Simulation summary

crystal & system & method & remark & min. Ru-H bond distance [Å] & maximum Ru–H bond length [Å] & shortest Ru–Ru bond [Å] & upper end of the Ru–Ru bond-length range [Å] \\
\hline
Ru(0001), with a full layer of H in fcc hollows & surface Ru atom (bonded to 2 H and 9 Ru; level with the adsorbate-free surface's top heavy atom) beside reacted SiH2(NEt2)2 (turned into C8H23N2Si (with H from the slab, on Ru)), coverage 0.63 per nm² & r²SCAN+rVV10 & other products may be lower & 1.85 & 1.87 & 2.59 & 2.72 \\